Calculated properties

## YbOCl [R-3m]
r²SCAN+D3(BJ) results
density of states within about 0.2 eV of the Fermi energy: 3.242 states/eV per atom

## NbRuMo4 [P3m1, #156]
r2SCAN results
density of states within about 0.2 eV of the Fermi energy: 0.739 states/eV per atom
intraband plasma frequency ωp (isotropic average): 4.596 eV
ħω_p,ab: 4.390 eV
bare c-axis plasma frequency ωp,c: 4.984 eV
(ρλ)_avg over directions: 10.79 10⁻¹⁶ Ω m²
ab-plane ρ × λ: 11.14 10⁻¹⁶ Ω m²

## CoAuIn3 [P3m1, #156], P = 3 GPa
optB86b-vdW results
density of states within about 0.2 eV of the Fermi energy: 0.347 states/eV per atom

## SrAlSi2 [P-3m1, #164], with the lattice vectors of LaAlSi2
HISS results
remark: doubtful
density of states within about 0.2 eV of the Fermi energy: 0.170 states/eV per atom

## NbRu2Cu [P4/mmm, #123]
r2SCAN results
density of states within about 0.2 eV of the Fermi energy: 0.931 states/eV per atom
avg. Fermi velocity vF: 3.390 10⁵ m/s
intraband plasma frequency ωp (isotropic average): 5.575 eV
ħω_p,ab: 5.933 eV
bare c-axis plasma frequency ωp,c: 4.780 eV
(ρλ)_avg over directions: 7.755 10⁻¹⁶ Ω m²

## Zn2MgAl2 [I4/mmm]
PBEsol results
density of states within about 0.2 eV of the Fermi energy: 0.284 states/eV per atom
intraband plasma frequency ωp (isotropic average): 7.242 eV
ħω_p,ab: 8.241 eV
bare c-axis plasma frequency ωp,c: 4.637 eV
(ρλ)_avg over directions: 11.25 10⁻¹⁶ Ω m²
ab-plane ρ × λ: 8.869 10⁻¹⁶ Ω m²

## Zr2FeIn [P4/mmm, #123]
PBEsol results
density of states within about 0.2 eV of the Fermi energy: 0.810 states/eV per atom
electron spin polarization in an energy window around EF: 25.57 %
Voigt–Reuss–Hill shear modulus: 15.25 GPa
polycrystalline Young's modulus (Hill): 43.78 GPa
stiffness matrix element C11: 167.8 GPa
stiffness matrix element C12: 56.15 GPa

## PtCu2 [Fm-3m, #225]
PBEsol results
density of states within about 0.2 eV of the Fermi energy: 0.416 states/eV per atom
avg. Fermi velocity vF: 3.370 10⁵ m/s

## Ag3BiSe4 [C2/m, #12]
HISS results
density of states within about 0.2 eV of the Fermi energy: 0.261 states/eV per atom

## Hf2InC [R-3m]
r²SCAN+rVV10 results
density of states within about 0.2 eV of the Fermi energy: 0.213 states/eV per atom
avg. Fermi velocity vF: 6.936 10⁵ m/s

## Zn2C [P63/mmc, #194]
LDA results
density of states within about 0.2 eV of the Fermi energy: 0.343 states/eV per atom

## LaCuAl [P-62m, #189]
LDA results
density of states within about 0.2 eV of the Fermi energy: 0.646 states/eV per atom

## Hf2AlC MAX phase [P63/mmc, #194]
TM results
density of states within about 0.2 eV of the Fermi energy: 0.285 states/eV per atom

## BiAsSeTe2 [R-3m, #166], with the lattice vectors of BiSbSeTe2
rVV10 results
density of states within about 0.2 eV of the Fermi energy: 0.052 states/eV per atom

## ditantalum silicide [P-3m1, #164], under biaxial strain of -3% in the (10-10) plane, other dimensions fixed
r²SCAN+rVV10 results
density of states within about 0.2 eV of the Fermi energy: 0.358 states/eV per atom
avg. Fermi velocity vF: 5.717 10⁵ m/s
total energy per atom referenced to zero strain: 43.89 meV/atom
mean in-plane stress σ∥ (positive = tensile): -14.38 GPa

## Mg5Y3 [I4/mmm, #139], with the lattice vectors of Mg5Sc3
vdW-DF2 results
density of states within about 0.2 eV of the Fermi energy: 0.763 states/eV per atom

## HfPt2Ga [P63/mmc, #194], +0.75% biaxial strain parallel to (11-20)
r2SCAN results
density of states within about 0.2 eV of the Fermi energy: 0.379 states/eV per atom
total energy per atom referenced to zero strain: 1.741 meV/atom
mean in-plane stress σ∥ (positive = tensile): 2.162 GPa

## VNb2CN2 [I4/mmm, #139], with the lattice vectors of TiNb2CN2
HSE06 results
density of states within about 0.2 eV of the Fermi energy: 0.366 states/eV per atom

## Pd2CuAu [P4/mmm, #123]
PBEsol+SOC results
density of states within about 0.2 eV of the Fermi energy: 0.724 states/eV per atom

## BaCdCu2Zn [I-4m2], on the lattice of BaCdAu2Zn
r²SCAN+SOC results
density of states within about 0.2 eV of the Fermi energy: 0.453 states/eV per atom

## Ta4W [R-3m]
optB88-vdW results
density of states within about 0.2 eV of the Fermi energy: 1.088 states/eV per atom

## VCr2 [C2/m, #12]
LDA results
density of states within about 0.2 eV of the Fermi energy: 0.600 states/eV per atom

## Cu2NiSn [P4/mmm, #123]
HSE06 results
density of states within about 0.2 eV of the Fermi energy: 0.295 states/eV per atom
avg. Fermi velocity vF: 10.21 10⁵ m/s

## HfTiNbC3 [I4mm, #107]
HSE06 results
density of states within about 0.2 eV of the Fermi energy: 0.190 states/eV per atom

## CdSnSe2 [P4/mmm, #123], with the lattice vectors of CdPbSe2
PBEsol results
density of states within about 0.2 eV of the Fermi energy: 0.195 states/eV per atom
avg. Fermi velocity vF: 7.210 10⁵ m/s

## cupric oxide [P42/mmc, #131], uniaxially strained by +2.4% along [001], zero transverse strain
LDA results
density of states within about 0.2 eV of the Fermi energy: 0.559 states/eV per atom
avg. Fermi velocity vF: 3.002 10⁵ m/s
total energy per atom referenced to zero strain: 7.007 meV/atom
axial stress under uniaxial loading (tensile positive): 9.291 GPa

## In2GaTe2Se [P-3m1, #164], +1.5% biaxial strain parallel to (11-20)
HSE06 results
remark: doubtful
density of states within about 0.2 eV of the Fermi energy: 0.420 states/eV per atom

## HfZr2NbN4 [Pmmm, #47]
r2SCAN results
density of states within about 0.2 eV of the Fermi energy: 0.315 states/eV per atom

## ZrRhNiIn [F-43m, #216]
r2SCAN results
density of states within about 0.2 eV of the Fermi energy: 0.717 states/eV per atom
avg. Fermi velocity vF: 3.961 10⁵ m/s

## MnP-type platinum monogermanide [Pnma, #62]
LDA results
density of states within about 0.2 eV of the Fermi energy: 0.239 states/eV per atom

## RuRhNiAl3 [P4mm]
r2SCAN results
density of states within about 0.2 eV of the Fermi energy: 0.259 states/eV per atom
intraband plasma frequency ωp (isotropic average): 4.405 eV
ħω_p,ab: 4.663 eV
bare c-axis plasma frequency ωp,c: 3.838 eV
(ρλ)_avg over directions: 16.78 10⁻¹⁶ Ω m²
ab-plane ρ × λ: 13.99 10⁻¹⁶ Ω m²

## ScPS2 [C2/c]
HISS results
density of states within about 0.2 eV of the Fermi energy: 0.317 states/eV per atom